Calculated properties

HISS predicts that the vacancy–Ga complex (V_Zn–Ga_Zn) in wurtzite ZnO (total magnetic moment 2 μB for q = +1 and 1 μB for q = 0) (remark: such barriers missed their lab check, and real ones can be far lower) has a non-radiative electron-capture barrier by Marcus theory, starting from charge state +1 of 0.55 eV and an activation barrier for capture of a hole at charge 0, Marcus model of 0.00 eV. harmonic transition-state theory on r2SCAN+rVV10//rev-vdW-DF2 gives the reaction C2H4* → 2 CH2* on Si-terminated PtSi(011) (axes b < a < c) precovered with 15.8 Si per nm² (slab cell with a surface area of 1.58 nm²) (remark: the same calculation in rev-vdW-DF2 missed its lab check on clean surfaces' barriers; the surface itself rearranges; the layer rearranges into a higher form than its reference, and a lower one may exist; the barrier may be too high, as the path starts above the reactants' lowest state; the search may have missed a lower arrangement of the layer) a 200 °C forward rate constant, log10(k/s⁻¹) of -13.2, a 300 °C forward rate constant, log10(k/s⁻¹) of -8.5 and a 400 °C forward rate constant, log10(k/s⁻¹) of -5.1. r2SCAN gives Sb on Hf's site in HfZrO4 (Pc) (net spin 0 μB at charge -3 and 1 μB at charge -4, in a metastable form at charge -4) (remark: one charge is never the lowest (negative U); the same atoms are lower as another defect; one charge would lose its carrier to a band; from an extrapolated curve; such barriers missed their lab check, and real ones can be far lower) a non-radiative electron-capture barrier by Marcus theory, starting from charge state -3 of 0.47 eV. G0W0@ωB97X-D3(BJ)//ωB97X-D3(BJ) predicts that gaseous CFI2 (name: fluorodiiodomethyl radical) (remark: not checked against measurements) has a binding energy of occupied level 13, counted from the highest, with levels of like energy grouped of 17.3 eV, a binding energy of occupied level 14, counted from the highest, with levels of like energy grouped of 20.5 eV, a binding energy of occupied level 15, counted from the highest, with levels of like energy grouped of 22.0 eV, a binding energy of occupied level 16, counted from the highest, with levels of like energy grouped of 23.8 eV, a binding energy of occupied level 17, counted from the highest, with levels of like energy grouped of 24.3 eV and a binding energy of occupied level 18, counted from the highest, with levels of like energy grouped of 38.8 eV. binary-encounter-Bethe (BEB) theory on G0W0 levels//ωB97X-D3(BJ) predicts that gaseous SiF3(NHMe) (name: trifluoro(methylamino)silane) (remark: not checked against measurements) has a total ionisation cross section σ_ion for 100 eV electrons of 10.6 Å², a total ionisation cross section σ_ion for 200 eV electrons of 9.25 Å², a total ionisation cross section σ_ion for 500 eV electrons of 5.86 Å² and a total ionisation cross section σ_ion for 1000 eV electrons of 3.66 Å². HISS predicts that V_O defect in the interface region of GeO2 on Ge(001) (at a depth of 0.4 Å in amorphous GeO2 from interface 1, 2-fold coordinated by Ge) (remark: one site in one model; a metastable level in HSE06; the same calculation in HSE06 missed its lab check) has a defect level (-1/-2) above E_V of germanium of 0.70 eV. PBEsol ΔSCF on r2SCAN+rVV10 geometries gives a Br atom (bonded to Si, and to Rh of the surface; one of 3 alike) of intact adsorbed SiBr4 on bare Rh(111) slab (adsorbate coverage of 1.01 per nm²) (remark: not checked against measurements; at best metastable, as a reacted form is lower) a Br 3d5/2 binding energy shift relative to Br bonded to Si in gas-phase SiBr4 (work function of the adsorbate-free surface added) of -1.08 eV. BEEF-vdW on rev-vdW-DF2 geometries predicts that an ordered monolayer of the thiol C8H18S (R-SH → RS* + ½ H2, R = octyl) on bare NiAl(110) (remark: not checked against measurements; a small difference, which magnifies errors) has an incremental reaction energy per added molecule (3.46 → 4.33 nm⁻², negative if exothermic) of -0.9 eV. RPBE//rev-vdW-DF2 gives H2* → 2 H* on silicon-terminated tetragonal WSi2(112) precovered with 12.1 oxygen atoms per square nanometre (slab cell with a surface area of 1.24 nm²) (remark: the surface itself rearranges; the layer rearranges into a higher form than its reference, and a lower one may exist; the barrier may be too high, as the path starts above the reactants' lowest state; may include a further rebuilding of the surface; the products may have a lower form, or attract) an activation energy of the reverse reaction from the separately adsorbed products of 0.96 eV. PW6B95-D3(BJ)//ωB97X-D3(BJ) predicts that the reactant complex of the gas-phase protolysis Ir(EtCp)(CO)2 + HCOOH → Ir(HCOO)(CO)2 + EtCpH (singlet; EtCpH: 1-ethylcyclopentadiene) (remark: not checked against measurements) has a relative enthalpy at 298 K (vs. separated reactants) of -33.6 kJ mol⁻¹. HSE06 predicts that interstitial Fe in cubic Y2O3 (in the most stable geometry along its diffusion pathway) (remark: a rival form or path lies close; not checked against measurements) has a relaxation volume in charge state 0 of 7.3 Å³. HSE06 (partly with r2SCAN force constants) + T-matrix and Boltzmann transport predicts that Re on the Mg site in rock-salt MgO (1E20 defects/cc, defect charge -1, free-carrier scattering off) (remark: the same calculation in r2SCAN missed its lab check on dopants that give free carriers) has a lattice thermal conductivity at 300 K with defect scattering from the mass difference only of 42.3 W m⁻¹ K⁻¹. r2SCAN gives diffusion of interstitial N in TaSi2 (#180) (remark: not checked against measurements; a lower path may have been missed) an energy barrier to diffusion parallel to the (001) plane uncorrected for zero-point vibrations of 0.96 eV and a (001) in-plane migration barrier with zero-point correction of 0.92 eV. rev-vdW-DF2//r2SCAN+rVV10 predicts that the reaction InCH3(g) → InCH3* (adsorption of a growth species) on clean Ge(001)-(2×1) surface (in-plane supercell area 2.56 nm²) (remark: not checked against measurements) has an E_ads (negative for exothermic adsorption) of -1.68 eV. LAK on r2SCAN geometries predicts that a Ga atom (neighbours O at 1.84, 1.87, 1.92, 1.97 and 2.06 Å; nearest metal Ga at 2.76 Å; 4.27 Å from the defect) at interstitial H (charge 0; as unbonded H; nearest metals Zn at 2.4 Å, Ga at 2.6 Å, Ga at 2.7 Å, Ga at 2.7 Å and Ga at 2.8 Å) in amorphous Ga-Zn mixed oxide with a molar Ga-to-Zn ratio of 5:1 (remark: a learned potential made the glass; the isotropic part lacks core polarization; this form is never the stable one in HSE06) has an isotropic hyperfine parameter for ⁶⁹Ga of 27.0 MHz, a gallium-69 principal hyperfine value of least magnitude of 24.9 MHz, a ⁶⁹Ga hyperfine principal value (intermediate in magnitude) of 25.0 MHz and a ⁶⁹Ga hyperfine principal value (largest in magnitude) of 31.2 MHz. ωB97M-V/C-PCM//B3LYP-D4 gives the aqueous-solution reaction SiF3(Ge(SiH3)3) + H2O2 ⇌ SiF3(OGe(SiH3)3) + H2O, read left to right (un-ionized molecules at 1 M in pure water, without explicit solvation) (remark: checked against only a few measurements) a ΔG_rxn at 25 °C of -442.0 kJ mol⁻¹. r2SCAN + defect scattering theory predicts that the defect formed when N substituted on the Al site rearranges in Al3Ir (#194) (starting from the Al 2b Wyckoff position) (remark: not checked against measurements; the lattice has imaginary phonons in one or more functionals; may not be converged with the cell's size; a host atom left its site as it relaxed; may depend on the cell's size) has a direction-averaged residual resistivity per atomic percent in the dilute limit of 118 μΩ cm per at.%, a dilute-limit defect resistivity per at.% for current along a of 111 μΩ cm per at.% and an out-of-plane (c-axis) residual resistivity per at.%, dilute limit of 131 μΩ cm per at.%. HSE06 gives wurtzite GaN with Be on 8.33% of the cation sites and Hf on 8.33% of the cation sites (stress-free, one quasi-random Ga40Be4Hf4N48 cell) (remark: not checked against measurements) a basal-plane static dielectric constant at fixed strain of 9.92 and an ε_33^S (static) of 11.75. r2SCAN predicts that dissolved Zn in TiB2 (P6/mmm) (rich limits set by the pure elements or spontaneous vacancies, ignoring other compounds) (remark: not checked against measurements; may not be converged with the cell's size; this route is in doubt) has an equilibrium interstitial diffusion activation energy Q in the Ti-rich limit, measured from its lowest-energy site of 8.42 eV and an equilibrium interstitial diffusion activation energy Q in the B-rich limit, measured from its lowest-energy site of 9.15 eV. r2SCAN ΔSCF predicts that an In atom (with a share of the trapped electrons; neighbours O at 2.11, 2.17, 2.24, 2.46 and 2.46 Å; nearest metal Ga at 2.56 Å; 2.75 Å from the defect) at interstitial H (charge -1; as a hydroxyl; nearest metals In at 2.4 Å, Ga at 2.5 Å, Ga at 2.7 Å, In at 2.8 Å and In at 2.8 Å) in amorphous In-Ga-Zn oxide (In:Ga:Zn = 1:4:1) (remark: not checked against measurements; a learned potential made the glass; metals trap two of the electrons, and in HSE06 such forms are almost never as stable as charge +1; includes a lasting rearrangement of the glass; without the cell's charged background, about 0.2 eV higher per unit of positive charge) has an E_B(In 3d) − ⟨E_B(In 3d, defect-free film)⟩ of -0.40 eV. HSE06 on r2SCAN geometries predicts that a Ga atom (bonded to 4 O; 3.73 Å from the defect) at an O vacancy (charge +2; the missing O was bonded to 2 In and 1 Ga; nearest metals In at 2.0 Å, Ga at 2.1 Å, In at 2.7 Å, Zn at 3.1 Å and Ga at 3.1 Å) in amorphous In-Ga-Zn oxide (In:Ga:Zn = 4:1:1) (remark: such values missed their lab check; a learned potential made the glass) has a NQCC C_Q for Ga-71 of -17.4 MHz. r2SCAN with semicore states predicts that a Ga atom (bonded to 5 O at 1.86 to 2.15 Å) in amorphous form of Ga2O3 (pristine, quenched model 6) (remark: such values missed their lab check; a learned potential made the glass) has a NQCC C_Q for Ga-71 of -22.3 MHz. r2SCAN predicts that an In atom (bonded to 5 O; 3.92 Å from the defect) at interstitial H (charge -1; as a hydroxyl; nearest metals In at 2.5 Å, In at 2.5 Å, In at 2.6 Å, In at 2.9 Å and In at 2.9 Å) in amorphous In-Zn mixed oxide with a molar In-to-Zn ratio of 5:1 (remark: such values missed their lab check, which had only other elements; a learned potential made the glass; the structure isn't a minimum in HSE06; it may ionize in a larger cell; metals trap two of the electrons, and in HSE06 such forms are almost never as stable as charge +1; includes a lasting rearrangement of the glass) has a nuclear quadrupole interaction constant C_Q(¹¹⁵In) of 163 MHz and an electric-field-gradient (EFG) asymmetry η of 0.87. r2SCAN predicts that P-site-doped GaP (F-43m) with 7.7×10²⁰ Ge atoms per cm³ (3.12% of that sublattice) (periodic charge-neutral doping, pristine r2SCAN lattice constants) (remark: not checked against measurements) has a direction-averaged linear strain of the lattice at zero stress of 0.142 %, a doping-induced linear strain coefficient β (ε = βN) of 1.84 Å³ and a computed E_g(strained) − E_g(unstrained) for the dopant-induced lattice strain alone of 0.007 eV.